Computed values

compound	space group	method	elastic constant C11 [GPa]	elastic constant C12 [GPa]	elastic constant C13 [GPa]	elastic constant C33 [GPa]	elastic constant C44 [GPa]
GdScO₃	P3m1	SevenNet-0 (machine-learned potential)	204.9	156.5	79.23	134.7	56.38
Mn3PtRu2Sb3	P3m1	PET-OMat-S (machine-learned potential)	135.8	101.8	86.92	135.9	2.83